Fe3GeTe2 in P63/mmc / r²SCAN / volume per atom 20.3 A^3/atom